Compound  Space group  System  Method  Remark  Result
gas-phase reaction TaH5 + NH3 → TaH4(NH2) + H2  -  -  transition-state theory on ωB97M-V  not checked against measurements; the reactants first form a complex; the barrier from the reactants' complex may be much higher  common logarithm of the pseudo-unimolecular rate constant in s⁻¹ at 200 °C with the co-reactant at 100 Pa 6.0; common logarithm of the pseudo-unimolecular rate constant in s⁻¹ at 300 °C with the co-reactant at 100 Pa 5.5; common logarithm of the pseudo-unimolecular rate constant in s⁻¹ at 400 °C with the co-reactant at 100 Pa 5.1
the reaction Al(CH3)* → Al* + CH3* on Al-terminated Al3Ti(110)  -  -  optB88-vdW//rev-vdW-DF2  the same calculation in rev-vdW-DF2 missed its lab check  activation barrier relative to the adsorbed reactant 1.08 eV
BCl3 adsorbed on the clean Al(111) surface  -  undissociated, 0.91 molecules/nm²  r2SCAN+rVV10  -  change in surface work function due to the adsorbate 0.49 eV
graphite(0001) slab  -  one impact of a neutral 14 eV Ar atom, projectile launched 60° from the normal, aimed to miss one top-layer carbon atom by 1.38 Å and another by 1.31 Å, 0 K substrate, depths taken from the highest host atom, negative above it  r2SCAN molecular dynamics  one trajectory, not a mean  projectile kinetic energy E_k at time 43.9 fs 10.39 eV; projectile kinetic energy E_k at time 51.4 fs 9.78 eV; projectile kinetic energy E_k at time 70.5 fs 9.33 eV; projectile kinetic energy E_k at time 89.8 fs 9.51 eV; projectile kinetic energy E_k at time 118.5 fs 9.52 eV; projectile kinetic energy E_k at time 137.7 fs 9.51 eV
HCHO on Ru(0001) with every fcc hollow filled by H  -  undissociated, 0.99 molecules/nm²  r2SCAN+rVV10  not checked against measurements; at best metastable, as a reacted form is lower in r2SCAN+rVV10  adsorption energy, defined as E(adsorbate/surface) − E(surface) − E(free adsorbate) -0.24 eV
α-quartz silicon dioxide  P3_221  complex of Sn on the Si site and an O interstitial, charge +1, spin 1/2, about C1 symmetry, nucleus: Sn with 5 O at 1.88 to 2.24 Å, part of the defect, 2.2 Å from the atom with the most spin  DD-PBE0 on HSE06 geometries  the isotropic part lacks core polarization  isotropic ¹¹⁹Sn hyperfine coupling constant A_iso 47.3 MHz; axial hyperfine parameter b(¹¹⁹Sn) in A∥ = a + 2b 3.00 MHz
amorphous In-Ga-Zn oxide (In:Ga:Zn = 1:3:2)  -  O atom (neighbours Ga at 1.87 Å (which has 5 O), Zn at 1.96 Å (4 O), In at 2.11 Å (5 O); H at 2.25 Å; 2.25 Å from the defect) at interstitial H (charge 0; as H on metal; nearest metals Zn at 1.9 Å, In at 2.2 Å, Ga at 2.2 Å, Ga at 3.1 Å and Ga at 3.3 Å)  LAK on r2SCAN geometries  a learned potential made the glass; the structure isn't a minimum in HSE06; this form is never the stable one in HSE06  A_iso(¹⁷O) -43.0 MHz; oxygen-17 principal hyperfine parameter A of smallest magnitude -12.0 MHz; principal ¹⁷O HFCC (middle in magnitude) -13.0 MHz; principal value of A(¹⁷O) with the largest magnitude -103 MHz
bare TiN(100) surface  -  ordered monolayer of the phosphonic acid C4H11O3P (R-PO(OH)2 → RPO3H* + ½ H2, R = butyl)  rev-vdW-DF2  not checked against measurements; a small difference, which magnifies errors  energy change per molecule added on taking the packing density from 3.20 to 3.74 per nm² (negative if energy is released) -3.2 eV; energy change per molecule added on taking the packing density from 3.74 to 4.48 per nm² (negative if energy is released) -3.4 eV
amorphous AlN  -  one Ar atom, at one cell's lowest site, centred 1.99 Å from the nearest atom of the undisturbed glass, closest contact Ar to N 2.60 Å  PBE0-D3(BJ) on r2SCAN+rVV10 geometries  not checked against measurements; a learned potential made the glass; bonds of the glass change  ΔE_sol (free gas → dissolved state, negative if exothermic) 2.02 eV
isolated neutral Na–Mn atom pair  -  lowest-energy spin-unrestricted solution found  scalar-relativistic ωB97M-V  unlike r2SCAN's  net unpaired electron count at an internuclear distance of 0.3 Å 0.00; net unpaired electron count at an internuclear distance of 1.2 Å 2; net unpaired electron count at an internuclear distance of 1.3 Å 2; net unpaired electron count at an internuclear distance of 2.4 Å 6
the reaction N2* → 2 N* on Rh(111) precovered with 6.0 N per nm²  -  1.01 nm² cell  RPBE//rev-vdW-DF2  the layer rearranges into a lower form than its reference; the layer has a lower arrangement that the search missed  reverse activation barrier from the separately adsorbed products 1.79 eV
isolated neutral Sc–Rb atom pair  -  b = 0 trajectory on the lowest electronic state found, as a function of relative translational energy  scalar-relativistic LDA  not checked against measurements  minimum approach distance at an energy of 1000 eV 0.554 Å; minimum approach distance at an energy of 3000 eV 0.3825 Å
beta-silicon nitride  P6_3/m  complex of B on the Si site and O on the N site, charge -1, spin 1/2, on the N site with 3 Si at a mean 1.74 Å, about C1 symmetry, nucleus: O with 2 Si at 1.63 to 1.64 Å, part of the defect, 2.71 Å from the atom with the most spin  r2SCAN on HSE06 geometries  this charge is never the stable one; in a test radical the isotropic part was over 25% off the all-electron value  ¹⁷O Fermi contact term -8.14 MHz; oxygen-17 anisotropic hyperfine constant b, defined by A∥ = a + 2b -0.60 MHz
gaseous AlH2(nPr)⁺  -  doublet, cation of: dihydrido(propyl)aluminium  ωB97X-D3(BJ)  -  net Hirshfeld charge on the Al atom 0.63 e; q_Hirshfeld of each terminal H on the central Al -0.10 e; Hirshfeld charge on the propyl ligand 0.57 e; Hirshfeld atomic spin population of aluminum 0.15; Hirshfeld spin population per terminal H on the central Al 0.04; Hirshfeld spin population on the propyl ligand 0.78
Ti substituting for Si at the metastable form of the coincidence interface of C54 TiSi2(001) with N-terminated wurtzite AlN(000-1)  -  0.79 nm² per antisite atom, 4:9 coincidence of surface unit cells, 0.1° in-plane rotation, strain in AlN of 2.5% and 1.9%, a-axis shortest and c-axis longest  r²SCAN  this method missed its lab check; an idealized interface, with no sites tried inside the AlN; the clean interface may be only metastable; the fracture surfaces are metastable; the conductor would break within itself first; includes a transfer of charge that parted faces wouldn't have  Rice–Wang change in the work of separation per antisite atom on the AlN fracture surface (negative if embrittling) -3.46 eV; antisite-induced change in the work of separation per area, AlN fracture surface -0.70 J m⁻²
gas-phase reaction TeH(nPr) → TeH2 + propene  -  -  ωB97M-V//PBE0-D3(BJ)  not checked against measurements; spin-contaminated  ΔH‡_298K for a single step 216.8 kJ/mol; Gibbs free energy of activation at 298 K and 1 bar (one step) 209 kJ/mol; Gibbs free energy of activation at 500 K and 1 bar (one step) 204 kJ/mol; Gibbs free energy of activation at 700 K and 1 bar (one step) 200 kJ/mol
a-ZrO2/a-Al2O3 stack  -  model's 18 O atoms bonded to four Zr in the amorphous ZrO2 in a stack  PBEsol on HSE06 geometries  atoms' shifts narrowly missed their lab check; one small model of the interface  average initial-state oxygen 1s core-level binding energy shift with respect to the mean line position within the amorphous ZrO2 0.15 eV; min ΔE_B(O 1s, initial state) relative to the amorphous ZrO2 interior mean -0.45 eV; max. initial-state O 1s BE shift (vs. mean BE inside the a-ZrO2) 0.45 eV
glassy HfSiO4  -  reaction Si-O + H2O → Si-OH + H-O of one molecule with one Si-O bond, in the activated complex for reaction at Si in 4-fold O coordination, cleaving a typical 1.62 Å bond to O that links 2 Si at an angle of 140°  r2SCAN+rVV10  a learned potential made the glass; the highest of 2 saddles  distance between the attacked Si and the leaving O 1.89 Å; separation between the Si under attack and the incoming molecule's O 1.74 Å; distance between the O of the molecule and the transferred H 1.59 Å; interatomic distance between the departing O and the migrating H 1.00 Å
reduced-density amorphous InGaZnO4 (ρ = 5.53 g cm⁻³)  -  In atom (neighbours O at 2.06, 2.13, 2.17, 2.23, 2.24 and 2.34 Å; nearest metal Ga at 2.84 Å; 5.05 Å from the defect) at an O vacancy holding one H (charge 0; as H on metal; the missing O was bonded to 1 In, 1 Ga and 1 Zn; nearest metals Zn at 1.8 Å, In at 2.4 Å, Ga at 2.8 Å, In at 3.2 Å and Zn at 3.4 Å)  r²SCAN  a learned potential made the glass; it may ionize in a larger cell; this form is never the stable one in HSE06  l = 0 component of the spin population in the atom's PAW augmentation sphere 0.003 electrons; l = 1 projected spin population in the atom's PAW augmentation sphere 0.000 electrons; d-projected spin population within the atomic PAW sphere 0.000 electrons
HCHO* on NiSi(010) (Ni/Si termination, cell with b < a < c)  -  -  r2SCAN+rVV10//rev-vdW-DF2  the same calculation in rev-vdW-DF2 missed its lab check on binding energies  free energy of adsorption with harmonic vibrational contributions at 200 °C and 10 Pa -1.44 eV; free energy of adsorption with harmonic vibrational contributions at 300 °C and 10 Pa -1.18 eV; free energy of adsorption with harmonic vibrational contributions at 400 °C and 10 Pa -0.92 eV
isolated neutral Zr–Te atom pair  -  b = 0 trajectory on the lowest electronic state found, as a function of relative translational energy  scalar-relativistic PBE0  not checked against measurements  minimum approach distance at an energy of 1000 eV 0.703 Å; minimum approach distance at an energy of 3000 eV 0.4993 Å
Cl-covered NiAl(110) (1.1 Cl/nm² on the terrace)  -  etch step *Ni + *Cl → NiCl(g) (the Ni is an adatom, and takes Cl from the terrace), cell area 0.92 nm²  r2SCAN+rVV10  -  r(Ni-Cl) at the TS, bond formed 2.98 Å; Ni-Cl distance at the transition state, a bond that the reaction breaks, shorter of two 2.57 Å; Ni-Cl distance at the transition state, a bond that the reaction breaks, longer of two 3.28 Å; lower limit of the imaginary vibrational frequency at the transition state 77 cm⁻¹
an isolated pair of neutral He and Fe atoms  -  lowest electronic state found, classical scattering by the repulsive part of the potential, by centre-of-mass energy  scalar-relativistic PBE0  not checked against measurements  transport cross-section σ_tr at E = 100 eV 1.14 Å²; transport cross-section σ_tr at E = 300 eV 0.552 Å²; transport cross-section σ_tr at E = 1000 eV 0.221 Å²; transport cross-section σ_tr at E = 3000 eV 0.0760 Å²
otherwise H-covered 4H-SiC(000-1)  -  reaction SiCl2(g) → SiCl2* (addition to dangling bonds; the Si atom bridges the two sites) at two neighbouring top atoms (bare C and bare C), 0.98 nm² cell  r2SCAN+rVV10  -  length of the shorter of the two newly formed Si–C bonds in the product 1.93 Å; product Si–C distance for the longer of the two bonds formed in the reaction 1.93 Å